First-principles data

## Fe7SnN2 (space group P4/mmm)
r2SCAN results
iron 3d occupation number per atom: 6.7
centre of gravity of the occupied Fe 3d states with respect to the Fermi energy: -2.95 eV
tin 5s occupation number per atom: 1.6
centre of gravity of the occupied Sn 5s states with respect to the Fermi energy: -8.48 eV
tin 5p occupation number per atom: 3.1
centre of gravity of the occupied Sn 5p states with respect to the Fermi energy: -4.36 eV

## C$_8$H$_6$ClNO$_4$ (space group P$\bar{1}$)
r2SCAN+rVV10 results
carbon 2p occupation number per atom: 2.7
occupied C 2p band center relative to the valence band maximum: -4.50 eV
hydrogen 1s occupation number per atom: 0.7
occupied H 1s band center relative to the valence band maximum: -4.91 eV
oxygen 2p occupation number per atom: 4.4
occupied O 2p band center relative to the valence band maximum: -3.02 eV

## GaPSe$_3$S (space group P1)
r2SCAN+rVV10 results
sulfur 3p occupation number per atom: 4.5
occupied S 3p band center relative to the valence band maximum: -2.92 eV

## CrO(PO$_4$) (space group Pnma)
r2SCAN+U results
chromium 3d occupation number per atom: 3.9
occupied Cr 3d band center relative to the valence band maximum: -4.18 eV
phosphorus 3p occupation number per atom: 1.0
occupied P 3p band center relative to the valence band maximum: -5.51 eV
oxygen 2p occupation number per atom: 4.8
occupied O 2p band center relative to the valence band maximum: -3.37 eV

## Co$_4$Al$_{13}$ (space group C2/m)
r2SCAN results
cobalt 3d occupation number per atom: 8.1
centre of gravity of the occupied Co 3d states with respect to the Fermi energy: -2.36 eV
aluminum 3p occupation number per atom: 2.2
centre of gravity of the occupied Al 3p states with respect to the Fermi energy: -4.65 eV

## YPt$_2$CuAl (space group I$\bar{4}$m2)
r2SCAN results
aluminum 3p occupation number per atom: 2.2
centre of gravity of the occupied Al 3p states with respect to the Fermi energy: -3.98 eV

## NaLi3Pa2S6 (space group C2/m)
r2SCAN results
protactinium 6d occupation number per atom: 2.6
protactinium 5f occupation number per atom: 1.7
centre of gravity of the occupied Pa 5f states with respect to the Fermi energy: -1.95 eV
sulfur 3p occupation number per atom: 4.7
centre of gravity of the occupied S 3p states with respect to the Fermi energy: -3.73 eV

## AuSn (space group P2$_1$/m)
r2SCAN results
gold 5d occupation number per atom: 9.6
centre of gravity of the occupied Au 5d states with respect to the Fermi energy: -5.02 eV
tin 5s occupation number per atom: 1.7
centre of gravity of the occupied Sn 5s states with respect to the Fermi energy: -7.00 eV
tin 5p occupation number per atom: 2.5
centre of gravity of the occupied Sn 5p states with respect to the Fermi energy: -3.65 eV

## LaIrSiP (space group P4/nmm)
r2SCAN results
phosphorus 3p occupation number per atom: 3.8
centre of gravity of the occupied P 3p states with respect to the Fermi energy: -2.73 eV

## K$_4$Pa$_3$PuTe$_8$ (space group R$\bar{3}$m)
r2SCAN+rVV10 results
potassium 3p occupation number per atom: 6.0
centre of gravity of the occupied K 3p states with respect to the Fermi energy: -15.17 eV
protactinium 6d occupation number per atom: 2.5
protactinium 5f occupation number per atom: 1.9
centre of gravity of the occupied Pa 5f states with respect to the Fermi energy: -0.75 eV
plutonium 6d occupation number per atom: 1.9

## LaNiPdZn (space group R3m)
r2SCAN results
lanthanum 5d occupation number per atom: 2.3
centre of gravity of the occupied La 5d states with respect to the Fermi energy: -2.32 eV
lanthanum 4f occupation number per atom: 0.2
centre of gravity of the occupied La 4f states with respect to the Fermi energy: -1.97 eV
nickel 3d occupation number per atom: 9.0
centre of gravity of the occupied Ni 3d states with respect to the Fermi energy: -1.53 eV

## Ni$_5$Zn$_4$Ga (space group P4/mmm)
r2SCAN results
gallium 4p occupation number per atom: 2.6
centre of gravity of the occupied Ga 4p states with respect to the Fermi energy: -4.81 eV